Simulation summary

With HISS+SOC, we obtain for CdIn2SnAs4 [I-42m] a volume of 27.8 Å³/atom.
Calculations on wolframite-type NiMoO4 (-3% biaxial strain in the (001) plane, other dimensions held) with HSE06 (remark: not the ground state) yield an average nearest-neighbor distance of 1.833 Å, a d_min(Mo–first shell) of 1.760 Å and a d_max from Mo to its first coordination shell of 2.103 Å.